Simulation summary

r2SCAN on r2SCAN+rVV10 geometries predicts that the reaction Zr-O + H2O → Zr-OH + H-O of one molecule with one Zr-O bond in ZrO₂ in non-crystalline form (single typical site: bond length 2.02 Å, Zr under attack with 7 O neighbors, departing O with 3 Zr neighbors and angles to the bond of 107° and 145°) (remark: not checked against measurements; a learned potential made the glass; other bonds change too; the search is unsure in glasses with a metal) has an E(pre-reaction complex) − E(empty glass) − E(free molecule) of 0.78 eV.

rev-vdW-DF2 on r2SCAN+rVV10 geometries gives the reaction Si-H + H2S → Si-SH + H2 of one molecule with one Si-H bond in a-SiCN:H (39 at.% H, Si₃₆N₂₂C₂₈H₅₄) (at one 1.49 Å bond picked as typical, with the attacked Si bonded to H at 1.49, N at 1.73, N at 1.78 and C at 1.95 Å, and the leaving H to 1 Si) (remark: not checked against measurements; the glass is a bond-switching model) an E(pre-reaction complex) − E(empty glass) − E(free molecule) of -0.47 eV.

r2SCAN+rVV10 gives the reaction B-O + NH3 → B-NH2 + H-O of one molecule with one B-O bond in borosilicate glass with an atomic ratio B:Si = 4:15 (modeled as Si₃₀B₈O₇₂) (B–O scission at a site chosen as representative, 1.36 Å bond, target B bound to 3 O, leaving-group O shared by 1 B and 1 Si with a bridging angle of 143°) (remark: not checked against measurements; the glass is a bond-switching model) an E(pre-reaction complex) − E(empty glass) − E(free molecule) of -0.85 eV.

rev-vdW-DF2 on r2SCAN+rVV10 geometries predicts that the reaction Si-O + H2 → Si-H + H-O of one molecule with one Si-O bond in OSG network (SiCOH) of composition Si₃₂C₁₆O₄₈H₃₂ whose bridging units are 25% CH₂ (at a typical Si–O–Si linkage of 144°, breaking bond 1.63 Å, target Si bonded to 4 O, leaving O to 2 Si) (remark: not checked against measurements; the glass is a bond-switching model) has an E(pre-reaction complex) − E(empty glass) − E(free molecule) of -0.12 eV.

rev-vdW-DF2 on r2SCAN+rVV10 geometries gives the reaction Si-O + H2O → Si-OH + H-O of one molecule with one Si-O bond in densified a-SiO₂ (one scissile bond of 1.62 Å selected for a low-lying transition state, with 4 O around the target Si and 2 Si around the leaving O, whose other bond is at 138° to it) (remark: not checked against measurements; the glass is a bond-switching model) an E(pre-reaction complex) − E(empty glass) − E(free molecule) of -0.29 eV.

r2SCAN+rVV10 predicts that the reaction Si-O + H2O → Si-OH + H-O of one molecule with one Si-O bond in organosilicate glass (SiCOH) with two methyl groups to three Si (modelled as Si27C18O45H54) (at one 1.64 Å bond picked for a low product, with the attacked Si bonded to 3 O and 1 C, and the leaving O to 2 Si at an angle of 140° to the bond) (remark: not checked against measurements; the glass is a bond-switching model) has an E(pre-reaction complex) − E(empty glass) − E(free molecule) of -0.40 eV.

rev-vdW-DF2 on r2SCAN+rVV10 geometries predicts that the reaction Si-N + H2 → Si-H + H-N of one molecule with one Si-N bond in H-containing amorphous SiBCN (8 at.% H, simulated as Si₂₈B₂₄N₅₄C₈H₁₀) (reaction at one typical 1.74 Å bond, where the attacked Si has 4 N ligands and the departing N binds 1 B and 2 Si at 116° and 121° to that bond) (remark: not checked against measurements; the glass is a bond-switching model; other bonds change too; this glass's gap and easiest reactions may be those of defects) has an E(pre-reaction complex) − E(empty glass) − E(free molecule) of 0.44 eV.

rev-vdW-DF2 on r2SCAN+rVV10 geometries predicts that the reaction Ta-O + H2 → Ta-H + H-O of one molecule with one Ta-O bond in Ta₂O₅ in non-crystalline form (at a typical Ta–O–Ta linkage of 167°, breaking bond 2.02 Å, target Ta bonded to 6 O, leaving O to 2 Ta) (remark: not checked against measurements; a learned potential made the glass; the search is unsure in glasses with a metal) has an E(pre-reaction complex) − E(empty glass) − E(free molecule) of 0.00 eV.

PBE0-D3(BJ) on r2SCAN+rVV10 geometries gives the reaction Hf-O + H2 → Hf-H + H-O of one molecule with one Hf-O bond in HfSiO₄ in non-crystalline form (single typical site: bond length 2.06 Å, Hf under attack with 6 O neighbors, departing O with 3 Hf neighbors and angles to the bond of 111° and 115°) (remark: not checked against measurements; a learned potential made the glass; the search is unsure in glasses with a metal) an E(pre-reaction complex) − E(empty glass) − E(free molecule) of -0.05 eV.

PBE0-D3(BJ) on r2SCAN+rVV10 geometries predicts that the reaction Si-H + HF → Si-F + H2 of one molecule with one Si-H bond in hydrogenated amorphous silicon, with 10% H (modelled as H12Si108) (at one 1.49 Å bond picked for a low transition state, with the attacked Si bonded to H at 1.49, H at 1.49, Si at 2.30 and Si at 2.30 Å, and the leaving H to Si at 1.49 Å, the 2nd of 2 such) (remark: not checked against measurements; a learned potential made the glass; some cells of the glass have a lower form) has an E(pre-reaction complex) − E(empty glass) − E(free molecule) of -0.33 eV.

rev-vdW-DF2 on r2SCAN+rVV10 geometries gives the reaction Si-H + H2 → Si-H + H2 of one molecule with one Si-H bond in amorphous SiC:H with a hydrogen content of 42 at.% (simulation cell Si₄₀C₄₄H₆₀) (for one representative 1.48 Å bond, attacked Si with Si–H 1.48 Å and Si–C 1.84, 1.88 and 1.95 Å, leaving H bonded to 1 Si) (remark: not checked against measurements; the glass is a bond-switching model) an E(pre-reaction complex) − E(empty glass) − E(free molecule) of 0.11 eV.

r2SCAN+rVV10 predicts that the reaction Si-O + H2O → Si-OH + H-O of one molecule with one Si-O bond in Hf₂Si₂O₅N₂ in non-crystalline form (Si–O scission at a site chosen as representative, 1.59 Å bond, target Si bound to 4 O, leaving-group O shared by 1 Si and 1 Hf with a bridging angle of 129°) (remark: not checked against measurements; a learned potential made the glass; other bonds change too; the search is unsure in glasses with a metal) has an E(pre-reaction complex) − E(empty glass) − E(free molecule) of 0.55 eV.